Simulation summary

DFT-r2SCAN run on substitutional F on the O site in amorphous In-Zn-O (In:Zn = 1:5), at an O site originally bonded to Zn at 1.93 Å, Zn at 1.99 Å, Zn at 2.04 Å, Zn at 2.07 Å (remark: a learned potential made the glass; not checked against measurements; one site in one model) finished: reaction energy of filling the O vacancy (negative if favourable) (from ½F2, charge +2 when empty and +1 when filled, Fermi level at the conduction band minimum) = -4.47 eV
DFT-r2SCAN run on substitutional Cl on the O site in amorphous In-Zn-O (In:Zn = 1:3), at an O site originally bonded to Zn at 2.02 Å, In at 2.11 Å, In at 2.11 Å, In at 2.45 Å (remark: a learned potential made the glass; not checked against measurements; one site in one model) finished: reaction energy of filling the O vacancy (negative if favourable) (from ½Cl2, charge +2 when empty and +1 when filled, Fermi level at the conduction band minimum) = -0.80 eV
DFT-r2SCAN run on substitutional N on the O site in amorphous Ga-Zn-O (Ga:Zn = 2:1), at an O site originally bonded to Ga at 1.82 Å, Ga at 1.95 Å, Zn at 1.98 Å (remark: a learned potential made the glass; not checked against measurements, and a related check on crystals missed; one site in one model) finished: reaction energy of filling the O vacancy (negative if favourable) (from ½N2, charge 0 when empty and -1 when filled, Fermi level at the conduction band minimum) = -0.08 eV, reaction energy of filling the O vacancy (negative if favourable) (from ½N2, charge +2 when empty and -1 when filled, Fermi level at the conduction band minimum) = -0.42 eV
DD-PBE0 run on a-InGaZnO (In:Ga:Zn = 1:1:2) with one O atom replaced by N, at an O site originally bonded to Zn at 1.98 Å, In at 2.11 Å, Zn at 2.13 Å, In at 2.21 Å (remark: a learned potential made the glass; not checked against measurements, and a related check on crystals missed; one site in one model) finished: reaction energy of filling the O vacancy (negative if favourable) (from ½N2, charge +2 when empty and -1 when filled, Fermi level at the conduction band minimum) = -1.46 eV
DFT-HSE06 run on one Cl atom replacing one O atom in a-InGaZnO4, at an O site originally bonded to Zn at 1.91 Å, In at 2.16 Å, In at 2.16 Å, In at 2.29 Å (remark: a learned potential made the glass; not checked against measurements; one site in one model) finished: reaction energy of filling the O vacancy (negative if favourable) (from ½Cl2, charge 0 when empty and +1 when filled, Fermi level at the conduction band minimum) = -1.22 eV, reaction energy of filling the O vacancy (negative if favourable) (from ½Cl2, charge +2 when empty and +1 when filled, Fermi level at the conduction band minimum) = -2.16 eV
HSE06 (relaxed in HSE06) run on N on O's site in amorphous Ga-Zn oxide (Ga:Zn = 5:1), at an O site originally bonded to Ga at 1.84 Å, Ga at 1.88 Å, Ga at 1.90 Å (remark: a learned potential made the glass; not checked against measurements, and a related check on crystals missed; one site in one model) finished: reaction energy of filling the O vacancy (negative if favourable) (from ½N2, charge 0 when empty and -1 when filled, Fermi level at the conduction band minimum) = -1.14 eV, reaction energy of filling the O vacancy (negative if favourable) (from ½N2, charge +2 when empty and -1 when filled, Fermi level at the conduction band minimum) = -2.64 eV
HISS run on substitutional F on the O site in amorphous Ga-Zn-O (Ga:Zn = 1:2), at an O site originally bonded to Ga at 1.86 Å, Ga at 1.88 Å, Zn at 1.96 Å (remark: a learned potential made the glass; not checked against measurements; one site in one model) finished: reaction energy of filling the O vacancy (negative if favourable) (from ½F2, charge 0 when empty and +1 when filled, Fermi level at the conduction band minimum) = -4.26 eV, reaction energy of filling the O vacancy (negative if favourable) (from ½F2, charge +2 when empty and +1 when filled, Fermi level at the conduction band minimum) = -6.00 eV
DFT-HSE06 run on Cl on O's site in amorphous In-Ga-Zn oxide (In:Ga:Zn = 5:1:3), at an O site originally bonded to Zn at 1.99 Å, In at 2.05 Å, In at 2.09 Å (remark: a learned potential made the glass; not checked against measurements; one site in one model; includes a lasting rearrangement of the glass) finished: reaction energy of filling the O vacancy (negative if favourable) (from ½Cl2, charge 0 when empty and +1 when filled, Fermi level at the conduction band minimum) = -2.09 eV, reaction energy of filling the O vacancy (negative if favourable) (from ½Cl2, charge +2 when empty and +1 when filled, Fermi level at the conduction band minimum) = -2.13 eV